- the gas-phase reaction Hf(CH3)2Cp2 + Si(OH)3(Si(OH)3) → Hf(Si(OH)3)(CH3)Cp2 + Si(OH)3(CH3), second reactant: a molecular model of an oxygen vacancy, which is an Si-Si bond; surface modeled: silica: PBE0-D3(BJ)//ωB97X-D3(BJ) (remark: not checked against measurements) ΔrH(298 K) -46.0 kJ/mol
- formation of IrH2(OH)(PF3)3 from IrH(PF3)3 and H2O by gas-phase oxidative addition: PW6B95-D3(BJ)//ωB97X-D3(BJ) (remark: the same calculation in ωB97M-V missed its lab check on transition metals' reaction enthalpies) ΔrH(298 K) -6.9 kJ/mol
- the gas-phase ligand exchange MoOF4 + SiCl4 → MoOClF3 + SiCl3F: ωB97M-V//ωB97X-D3(BJ) (remark: not checked against measurements) ΔrH(298 K) -29.8 kJ/mol, Gibbs free energy of reaction at 100 °C and 1 bar -38.3 kJ/mol, Gibbs free energy of reaction at 200 °C and 1 bar -40.5 kJ/mol, Gibbs free energy of reaction at 300 °C and 1 bar -42.7 kJ/mol, Gibbs free energy of reaction at 400 °C and 1 bar -45.0 kJ/mol
- protonolysis reaction Ta(OH)3Br2(g) + H2O(g) → Ta(OH)4Br(g) + HBr(g): r2SCAN-D4//ωB97X-D3(BJ) (remark: the same calculation in ωB97M-V missed its lab check on transition metals' reaction enthalpies) ΔrH(298 K) 5.9 kJ/mol
- gas-phase ligand exchange TaH3Cp2 + Al(CH3)3 → TaH2(CH3)Cp2 + AlH(CH3)2: r2SCAN-D4//ωB97X-D3(BJ) (remark: not checked against measurements) ΔrH(298 K) 70.8 kJ/mol
- insertion channel of the gas-phase SiCl2 + RuCl2(CO)3 reaction leading to Ru(SiCl3)Cl(CO)3: PBE0-D3(BJ)//ωB97X-D3(BJ) (remark: the same calculation in ωB97M-V missed its lab check on transition metals' reaction enthalpies) ΔrH(298 K) -293.0 kJ/mol
- protonolysis reaction Ru(NH2)2Cl2(g) + NH3(g) → Ru(NH2)3Cl(g) + HCl(g): r2SCAN-D4//ωB97X-D3(BJ) (remark: the same calculation in ωB97M-V missed its lab check on transition metals' reaction enthalpies) ΔrH(298 K) 48.6 kJ/mol
- the gas-phase protolysis GeCl3OCH3 + CH3OH → GeCl2(OCH3)2 + HCl: CCSD(T)//ωB97X-D3(BJ) ΔrH(298 K) 13.3 kJ/mol
- the gas-phase protolysis Sc(OH)Cl2 + H2O → Sc(OH)2Cl + HCl: ωB97M-V//ωB97X-D3(BJ) (remark: this method missed its lab check on transition metals' reaction enthalpies) ΔrH(298 K) 33.6 kJ/mol, Gibbs free energy of reaction at 100 °C and 1 bar 33.3 kJ/mol, Gibbs free energy of reaction at 200 °C and 1 bar 32.8 kJ/mol, Gibbs free energy of reaction at 300 °C and 1 bar 32.1 kJ/mol, Gibbs free energy of reaction at 400 °C and 1 bar 31.2 kJ/mol
- TiF4 + BBr3 → TiBrF3 + BBr2F (gas-phase ligand exchange): PW6B95-D3(BJ)//ωB97X-D3(BJ) (remark: not checked against measurements) ΔrH(298 K) -43.6 kJ/mol
- the gas-phase ligand exchange MoO2Cl2 + BBr3 → MoO2BrCl + BBr2Cl: CCSD(T)//ωB97X-D3(BJ) (remark: not checked against measurements) ΔrH(298 K) -15.7 kJ/mol
- GeH(CH2CH3)3 + Zn(C2H5)2 → Ge(CH2CH3)4 + ZnH(C2H5) (gas-phase ligand exchange): ωB97M-V//ωB97X-D3(BJ) (remark: not checked against measurements) ΔrH(298 K) -19.5 kJ/mol, Gibbs free energy of reaction at 100 °C and 1 bar -12.6 kJ/mol, Gibbs free energy of reaction at 200 °C and 1 bar -11.1 kJ/mol, Gibbs free energy of reaction at 300 °C and 1 bar -9.7 kJ/mol, Gibbs free energy of reaction at 400 °C and 1 bar -8.4 kJ/mol
- protonolysis reaction SiBr3OH(g) + H2O(g) → SiBr2(OH)2(g) + HBr(g): PBE0-D3(BJ)//ωB97X-D3(BJ) ΔrH(298 K) -21.9 kJ/mol
- gas-phase abstraction Ni(Me-amd)2 + OH → Ni(CH3NC(CH2)NCH3)(Me-amd) + H2O, Me-amd: N,N'-dimethylacetamidinate: PW6B95-D3(BJ)//ωB97X-D3(BJ) (remark: the same calculation in ωB97M-V missed its lab check on transition metals' reaction enthalpies) ΔrH(298 K) -88.8 kJ/mol
- protonolysis reaction BF(CH3)2(g) + HF(g) → BF2CH3(g) + CH4(g): PBE0-D3(BJ)//ωB97X-D3(BJ) ΔrH(298 K) -146.5 kJ/mol
- the gas-phase reaction MoCp2 + Si(OH)(CH3)(OSiH3)2 → MoH(OSi(CH3)(OSiH3)2)Cp2, second reactant: a molecular model of a silanol beside a methyl; surface modeled: a low-k organosilicate: r2SCAN-D4//ωB97X-D3(BJ) (remark: not checked against measurements) ΔrH(298 K) -134.6 kJ/mol
- protonolysis reaction SiH(CH3)3(g) + HBr(g) → SiHBr(CH3)2(g) + CH4(g): ωB97M-V//ωB97X-D3(BJ) ΔrH(298 K) -103.9 kJ/mol, Gibbs free energy of reaction at 100 °C and 1 bar -105.0 kJ/mol, Gibbs free energy of reaction at 200 °C and 1 bar -105.1 kJ/mol, Gibbs free energy of reaction at 300 °C and 1 bar -105.0 kJ/mol, Gibbs free energy of reaction at 400 °C and 1 bar -104.7 kJ/mol
- the gas-phase protolysis In(OH)2F + H2O → In(OH)3 + HF: CCSD(T)//ωB97X-D3(BJ) ΔrH(298 K) 24.8 kJ/mol
- Ta(C2H5)(CH3)3Cl + Zn(C2H5)2 → Ta(C2H5)2(CH3)3 + Zn(C2H5)Cl (gas-phase ligand exchange): ωB97M-V//ωB97X-D3(BJ) (remark: not checked against measurements) ΔrH(298 K) 23.3 kJ/mol, Gibbs free energy of reaction at 100 °C and 1 bar 40.5 kJ/mol, Gibbs free energy of reaction at 200 °C and 1 bar 43.6 kJ/mol, Gibbs free energy of reaction at 300 °C and 1 bar 46.3 kJ/mol, Gibbs free energy of reaction at 400 °C and 1 bar 48.8 kJ/mol
- gas-phase protolysis Pt(MeCp)(CH3)3 + (CH3)3CNH2 → Pt((CH3)3CNH)(MeCp)(CH3)2 + CH4: PBE0-D3(BJ)//ωB97X-D3(BJ) (remark: the same calculation in ωB97M-V missed its lab check on transition metals' reaction enthalpies) ΔrH(298 K) 29.0 kJ/mol
- gas-phase ligand exchange between TaBr5 and Al(N(CH3)2)3 to form Ta(N(CH3)2)Br4 and Al(N(CH3)2)2Br: ωB97M-V//ωB97X-D3(BJ) (remark: not checked against measurements) ΔrH(298 K) -86.5 kJ/mol, Gibbs free energy of reaction at 100 °C and 1 bar -98.3 kJ/mol, Gibbs free energy of reaction at 200 °C and 1 bar -101.3 kJ/mol, Gibbs free energy of reaction at 300 °C and 1 bar -104.4 kJ/mol, Gibbs free energy of reaction at 400 °C and 1 bar -107.4 kJ/mol
- gas-phase protolysis WH2Cp2 + (CH3)3CNH2 → WH((CH3)3CNH)Cp2 + H2: r2SCAN-D4//ωB97X-D3(BJ) (remark: the same calculation in ωB97M-V missed its lab check on transition metals' reaction enthalpies) ΔrH(298 K) 50.8 kJ/mol
- the gas-phase abstraction SiH3N(CH3)2 + F → SiH3N(CH2)(CH3) + HF: ωB97M-V//ωB97X-D3(BJ) ΔrH(298 K) -179.3 kJ/mol, Gibbs free energy of reaction at 100 °C and 1 bar -189.4 kJ/mol, Gibbs free energy of reaction at 200 °C and 1 bar -192.3 kJ/mol, Gibbs free energy of reaction at 300 °C and 1 bar -195.4 kJ/mol, Gibbs free energy of reaction at 400 °C and 1 bar -198.6 kJ/mol
- formation of RhH2Br(CO)3 from RhH(CO)3 and HBr by gas-phase oxidative addition: PW6B95-D3(BJ)//ωB97X-D3(BJ) (remark: the same calculation in ωB97M-V missed its lab check on transition metals' reaction enthalpies) ΔrH(298 K) -48.6 kJ/mol